Simulation summary

| compound | symmetry | functional | remark | formation energy [eV/atom] |
|---|---|---|---|---|
| AgCa₂ | I4/mcm, No. 140 | r²SCAN-L | doubtful: it includes the strain energy of another functional's geometry | -0.2 |